| formula | symmetry | case | theory | remark | result |
|---|---|---|---|---|---|
| wurtz-stannite MgCu2SiSe4 | - | - | Meep, on r²SCAN with the gap of HSE06 | - | wire-grid extinction ratio at 193 nm 36.2 dB; wire-grid transmittance at 193 nm 22 % |
| Zn4Ni15Mn | No. 123 | - | Meep, on r²SCAN | - | wire-grid extinction ratio at 193 nm 13.5 dB; wire-grid transmittance at 193 nm 26 % |
| high-temperature clinoenstatite (magnesium metasilicate) | No. 15 | - | Meep, on r²SCAN with the gap of HSE06 | - | wire-grid extinction ratio at 193 nm 0.0 dB; wire-grid transmittance at 193 nm 97 % |
| B20 cobalt monogermanide | - | - | Meep, on r²SCAN | - | wire-grid extinction ratio at 193 nm 24.2 dB; wire-grid transmittance at 193 nm 39 % |
| UCa3N4 | No. 139 | - | Meep, on r²SCAN with the gap of HSE06 | - | wire-grid extinction ratio at 193 nm 32.8 dB; wire-grid transmittance at 193 nm 28 % |
| NaC10NF14 | P-1 | - | Meep, on r²SCAN with the gap of HSE06 | - | wire-grid extinction ratio at 193 nm 0.9 dB; wire-grid transmittance at 193 nm 72 % |
| ordered Ga0.5Al1.5O3 | No. 148 | - | Meep, on r²SCAN with the gap of HSE06 | - | wire-grid extinction ratio at 193 nm -0.1 dB; wire-grid transmittance at 193 nm 96 % |
| Ge2As2Te5 | P-3m1 | - | Meep, on r²SCAN+D4 with the gap of HSE06 | - | wire-grid extinction ratio at 193 nm 9.2 dB; wire-grid transmittance at 193 nm 22 % |
| HfBaN2 | No. 129 | - | Meep, on r²SCAN with the gap of HSE06 | - | wire-grid extinction ratio at 193 nm 35.6 dB; wire-grid transmittance at 193 nm 25 % |
| Sn2Sr3O7 | No. 63 | - | Meep, on r²SCAN with the gap of HSE06 | - | wire-grid extinction ratio at 193 nm 7.2 dB; wire-grid transmittance at 193 nm 64 % |
| strontium lanthanum gallate (SrLaGaO4) | No. 19 | - | Meep, on r²SCAN with the gap of HSE06 | - | wire-grid extinction ratio at 193 nm 5.8 dB; wire-grid transmittance at 193 nm 62 % |
| Al2GaNi2 | No. 164 | gap: HSE06, wavelength: 193, period: 100, width: 30, height: 150 | Meep, on PBEsol | - | wire-grid extinction ratio at 193 nm 17.2 dB; wire-grid transmittance at 193 nm 31 % |
| TaHo6O12 | No. 148 | - | Meep, on r²SCAN with the gap of HSE06 | - | wire-grid extinction ratio at 193 nm 10.2 dB; wire-grid transmittance at 193 nm 47 % |
| orthorhombic calcium titanate | No. 62 | gap: HSE06, wavelength: 193, period: 100, width: 30, height: 150 | an index that was given by hand | with an index that was given by hand | wire-grid extinction ratio at 193 nm 37.0 dB; wire-grid transmittance at 193 nm 27 %; film's refractive index n at 193 nm 2.35; film's extinction coefficient k at 193 nm 1.05 |
| Sb4SiS7 | P-3m1 | - | Meep, on r²SCAN with the gap of HSE06 | - | wire-grid extinction ratio at 193 nm 14.3 dB; wire-grid transmittance at 193 nm 28 % |
| Bi2Mg3Te | No. 12 | - | Meep, on r²SCAN+rVV10 | - | wire-grid extinction ratio at 193 nm 12.7 dB; wire-grid transmittance at 193 nm 29 % |
| Al5Se8 | F-43m | gap: HSE06, wavelength: 193, period: 100, width: 30, height: 150 | an index that was given by hand | with an index that was given by hand | wire-grid extinction ratio at 193 nm 27.8 dB; wire-grid transmittance at 193 nm 28 %; film's refractive index n at 193 nm 2.22; film's extinction coefficient k at 193 nm 1.91 |
| GaNiBa2 | No. 160 | - | Meep, on r²SCAN+rVV10 | - | wire-grid extinction ratio at 193 nm 10.4 dB; wire-grid transmittance at 193 nm 23 % |
| Re2MgBa3O9 | No. 164 | gap: own, wavelength: 193, period: 100, width: 30, height: 150 | Meep, on r²SCAN with the gap of VASP's r²SCAN | - | wire-grid extinction ratio at 193 nm 7.9 dB; wire-grid transmittance at 193 nm 60 % |
| Mg3Rh3Sn | R3m | - | Meep, on r²SCAN | - | wire-grid extinction ratio at 193 nm 14.0 dB; wire-grid transmittance at 193 nm 25 % |
| GaAg6Mg3 | No. 11 | - | Meep, on r²SCAN | - | wire-grid extinction ratio at 193 nm 3.6 dB; wire-grid transmittance at 193 nm 17 % |
| BaGeTeO6 | No. 149 | - | Meep, on r²SCAN+U with the gap of HSE06 | - | wire-grid extinction ratio at 193 nm 11.9 dB; wire-grid transmittance at 193 nm 51 % |
| α-VO(SO4) | P4/n | - | Meep, on r²SCAN+U with the gap of HSE06 | - | wire-grid extinction ratio at 193 nm 8.0 dB; wire-grid transmittance at 193 nm 57 % |
| Sn3Ti7H2 | No. 65 | gap: HSE06, wavelength: 193, period: 100, width: 30, height: 150 | Meep, on PBEsol | - | wire-grid extinction ratio at 193 nm 21.5 dB; wire-grid transmittance at 193 nm 31 % |
| Sn2MnO6 | No. 136 | - | Meep, on r²SCAN+U with the gap of HSE06 | - | wire-grid extinction ratio at 193 nm 25.3 dB; wire-grid transmittance at 193 nm 30 % |
| Hg3CuSe4 | No. 121 | gap: HSE06, wavelength: 193, period: 100, width: 30, height: 150 | an index that was given by hand | with an index that was given by hand | wire-grid extinction ratio at 193 nm 18.9 dB; wire-grid transmittance at 193 nm 27 %; film's refractive index n at 193 nm 1.56; film's extinction coefficient k at 193 nm 1.66 |
| BaIr2In5 | Immm | - | Meep, on r²SCAN | - | wire-grid extinction ratio at 193 nm 16.2 dB; wire-grid transmittance at 193 nm 28 % |
| MnBa3Sb2O9 | No. 15 | - | Meep, on r²SCAN+U with the gap of HSE06 | - | wire-grid extinction ratio at 193 nm 10.4 dB; wire-grid transmittance at 193 nm 53 % |
| Sb8Te3 | No. 166 | - | Meep, on r²SCAN+D4 | - | wire-grid extinction ratio at 193 nm 8.3 dB; wire-grid transmittance at 193 nm 22 % |
| SrMg4Ga2 | Cmmm | - | Meep, on r²SCAN | - | wire-grid extinction ratio at 193 nm 0.7 dB; wire-grid transmittance at 193 nm 19 % |
| Cd2Co3O8 | C2/m | - | Meep, on r²SCAN with the gap of HSE06 | - | wire-grid extinction ratio at 193 nm 25.6 dB; wire-grid transmittance at 193 nm 28 % |
| Al5FeMg | No. 123 | - | Meep, on r²SCAN | - | wire-grid extinction ratio at 193 nm 7.5 dB; wire-grid transmittance at 193 nm 28 % |